{"formula": "C_Si substitutional impurity at the NiSi2(111)∥Si(111) interface, type-A orientation", "case": "1.95×10¹⁴ per cm²", "xc": "HSE", "remark": "another sort of site lies lower; a lone dopant may differ; an idealized interface; the same calculation in r2SCAN failed its lab check", "electron barrier [eV]": 0.80, "hole barrier [eV]": 0.35}
{"formula": "amorphous Be0.6Hf0.4O1.4/GaN insulator-semiconductor interface", "xc": "r2SCAN with hybrid band edges", "remark": "a learned potential made the glass; this method failed a lab check: barrier for electrons", "electron barrier [eV]": 2.467}
{"formula": "1L SnSe2 contacted by W (110)", "xc": "r2SCAN+rVV10 with HSE06 band edges", "remark": "the sheet didn't stay whole; this method failed a lab check: a barrier's change between two contacts, against spectra", "electron barrier [eV]": 0.413, "hole barrier [eV]": 1.022}
{"formula": "YPt3 contact on ZnO (000-1)", "xc": "r2SCAN with HSE06 band edges", "remark": "this method failed its lab check", "electron barrier [eV]": -0.41, "hole barrier [eV]": 2.91}
{"formula": "ScSi contact on AlGaAs2 (001)", "xc": "r2SCAN with HSE06 band edges", "remark": "this method failed a lab check: a barrier's change between two contacts on one III–V crystal; this method failed a lab check: a barrier's change between two nitrides or other such compounds on Si or Ge", "electron barrier [eV]": 0.58, "hole barrier [eV]": 1.16}
{"formula": "tetragonal MoSi2 (001)/trigonal SiO2 (01-11)", "xc": "r2SCAN+rVV10 with HSE06 band edges", "remark": "this method failed a lab check: a barrier's change between two metals on one substrate", "electron barrier [eV]": 3.28, "hole barrier [eV]": 4.58}
{"formula": "P-421c Pd4S(110) on C2/m Ca3V2O8(100)", "xc": "r2SCAN+rVV10 with HSE06 band edges", "remark": "this method failed a lab check: a barrier's change between two metals on one substrate", "electron barrier [eV]": 1.14, "hole barrier [eV]": 3.86}
{"formula": "Pbcn Mo2C(010) on P63mc ZnO(10-10)", "xc": "r2SCAN+rVV10 with HSE06 band edges", "remark": "this method failed a lab check: a barrier's change between two metals on one substrate", "electron barrier [eV]": -0.10, "hole barrier [eV]": 2.62}
{"formula": "cubic YMg (110)/monoclinic ZrS3 (001)", "xc": "r2SCAN+rVV10 with HSE06 band edges", "remark": "this method failed a lab check: a barrier's change between two metals on one substrate", "electron barrier [eV]": 0.11, "hole barrier [eV]": 1.86}
{"formula": "cubic HfB12 (111)/hexagonal BaAgP (0001)", "xc": "r2SCAN+rVV10 with HSE06 band edges", "remark": "this method failed a lab check: a barrier's change between two metals on one substrate", "electron barrier [eV]": 0.98, "hole barrier [eV]": -0.24}
{"formula": "ScRe2 contact on O-terminated diamond (111)", "xc": "r2SCAN with HSE06 band edges", "remark": "this method failed its lab check", "electron barrier [eV]": 3.97, "hole barrier [eV]": 1.32}
{"formula": "BaSO4 (100) (baryte structure)–Ni (111) interface", "xc": "r2SCAN+rVV10 with HSE06 band edges", "electron barrier [eV]": 3.25}
{"formula": "Fe contact on CdSe (0001)", "xc": "r2SCAN with HSE06 band edges", "remark": "this method failed a lab check: a barrier's change between two contacts on one III–V crystal; this method failed a lab check: a barrier's change between two nitrides or other such compounds on Si or Ge", "electron barrier [eV]": -0.19, "hole barrier [eV]": 1.60}
{"formula": "Pt3In contact on SiGe (110)", "xc": "r2SCAN with HSE06 band edges", "remark": "this method failed its lab check", "electron barrier [eV]": 0.82, "hole barrier [eV]": 0.22}
{"formula": "monolayer SnSe on Bi(0001)", "xc": "r2SCAN+rVV10 with HSE06 band edges", "remark": "this method failed a lab check: a barrier's change between two contacts, against spectra", "electron barrier [eV]": 0.798, "hole barrier [eV]": 0.747}
{"formula": "MoO3 (100) (molybdite structure)–Cr (110) interface", "xc": "r2SCAN+rVV10 with HSE06 band edges", "electron barrier [eV]": 0.36}
{"formula": "La2O3 (0001) (A-type sesquioxide structure)–W (110) interface", "xc": "r2SCAN+rVV10 with HSE06 band edges", "electron barrier [eV]": 1.20}
{"formula": "monolayer WS2 on HfN(100)", "xc": "r2SCAN+rVV10 with HSE06 band edges", "remark": "this method failed a lab check: a barrier's change between two contacts, against spectra", "electron barrier [eV]": 0.259, "hole barrier [eV]": 1.807}
{"formula": "cubic Pd (100)/tetragonal Cu2ZnGeS4 (001)", "xc": "r2SCAN+rVV10 with HSE06 band edges", "remark": "this method failed a lab check: a barrier's change between two metals on one substrate", "electron barrier [eV]": 0.70, "hole barrier [eV]": 0.96}
{"formula": "Mg(0001) on SrF2(110) (fluorite structure)", "xc": "r2SCAN+rVV10 with HSE06 band edges", "electron barrier [eV]": 2.25}
{"formula": "1L InSe contacted by Pd (110)", "xc": "r2SCAN+rVV10 with HSE06 band edges", "remark": "this method failed a lab check: a barrier's change between two contacts, against spectra", "electron barrier [eV]": 0.667, "hole barrier [eV]": 1.745}
{"formula": "MgPd contact on Si (100)", "xc": "r2SCAN with HSE06 band edges", "remark": "this method failed its lab check", "electron barrier [eV]": 0.54, "hole barrier [eV]": 0.58}
{"formula": "hexagonal V2AlC (0001)/rhombohedral Ga2O3 (0001)", "xc": "r2SCAN+rVV10 with HSE06 band edges", "remark": "this method failed a lab check: a barrier's change between two metals on one substrate", "electron barrier [eV]": 0.18, "hole barrier [eV]": 4.45}
{"formula": "amorphous BTaO4/GaN insulator-semiconductor interface", "xc": "r2SCAN with hybrid band edges", "remark": "a learned potential made the glass; this method failed a lab check: barrier for electrons", "electron barrier [eV]": 1.706}